First-principles data

[ωB97M-V/SMD//B3LYP-D4] acidic hydrolysis of Si(OH)3-OH at the Si-O bond by H3O⁺ in aqueous solution, 6 additional explicit water molecules, 1 M etchant, associative mechanism (remark: this method missed its lab check; probably too high, as the hydronium must stay beside the bond): product complex (PC) electronic energy relative to infinitely separated reactants = -50.8 kJ mol⁻¹
[ωB97M-V/SMD//B3LYP-D4] aqueous WO2(OH)-OWO2OH + HF reaction (W–O cleavage, WO3 cluster model), pathway with the entering group first bound to the metal, at 1 M etchant with 3 more explicit waters (remark: this method missed its lab check; includes the metal's uptake of water; the metal may hold too few waters; forms with a further bridge, which can be much lower, were left out): product complex (PC) electronic energy relative to infinitely separated reactants = -109.3 kJ mol⁻¹
[ωB97M-V/SMD//B3LYP-D4] aqueous Al(OH)2(H2O)-OAl(OH)2(H2O) + NH3 reaction (Al–O cleavage, Al2O3 cluster model), pathway with the entering group first bound to the metal, at 1 M etchant with 3 more explicit waters (remark: this method missed its lab check; includes the metal's uptake of water; the metal may hold too few waters; forms with a further bridge, which can be much lower, were left out): product complex (PC) electronic energy relative to infinitely separated reactants = -89.6 kJ mol⁻¹
[ωB97M-V/SMD//B3LYP-D4] Ta–N hydrolysis step in wet etching of surface-oxidized tantalum nitride by pure water (TaO(OH)2-NHTaO(OH)2 cluster), hydrolysis in pure water, 3 additional explicit water molecules (remark: this method missed its lab check; includes the metal's uptake of water; the metal may hold too few waters; forms with a further bridge, which can be much lower, were left out): product complex (PC) electronic energy relative to infinitely separated reactants = -224.5 kJ mol⁻¹
[ωB97M-V/SMD//B3LYP-D4] the aqueous cleavage of the Si-B bond of Si(OH)3-BH3⁻ (a cluster model of boron-doped silicon) by F⁻, 3 further explicit waters, etchant at 1 mol/L, dissociative path (remark: this method missed its lab check; continuum solvation is poor at so high a charge): product complex (PC) electronic energy relative to infinitely separated reactants = -131.8 kJ mol⁻¹
[ωB97M-V/SMD//B3LYP-D4] Sc-O bond-breaking reaction in wet etching of Sc silicate by aqueous HCl (cluster model Sc(OH)2(H2O)-OSi(OH)3), reactants plus 3 explicit H2O, preformed etchant complex conc. 1 M, incoming group attaches to the metal first (remark: this method missed its lab check; includes the metal's uptake of water; the metal may hold too few waters; forms with a further bridge, which can be much lower, were left out): product complex (PC) electronic energy relative to infinitely separated reactants = -149.4 kJ mol⁻¹
[ωB97M-V/SMD//B3LYP-D4] aqueous-phase rupture of the Si–O linkage in Si(OSiH3)2(OH)-OH, a cluster mimicking SiO2, by a pair of HF molecules, reactants plus 3 explicit H2O, preformed etchant complex conc. 1 M, associative mechanism (remark: this method missed its lab check): product complex (PC) electronic energy relative to infinitely separated reactants = -57.8 kJ mol⁻¹
[ωB97M-V/SMD//B3LYP-D4] aqueous hydrolysis of the Si-O bond joining Si(OH)3 and OSi(CH3)3 in a silylated-oxide or low-k-film cluster model, with water as the only reagent, associative pathway in pure water, 3 extra explicit H2O (remark: this method missed its lab check): product complex (PC) electronic energy relative to infinitely separated reactants = -26.4 kJ mol⁻¹
[ωB97M-V/SMD//B3LYP-D4] the aqueous cleavage of the W-O bond of WO2(OH)-OWO2OH (a cluster model of WO3) by HF2⁻, 6 further explicit waters, etchant at 1 mol/L, a path on which the metal first binds the new group (remark: this method missed its lab check; includes the metal's uptake of water; the metal may hold too few waters; forms with a further bridge, which can be much lower, were left out): product complex (PC) electronic energy relative to infinitely separated reactants = -161.5 kJ mol⁻¹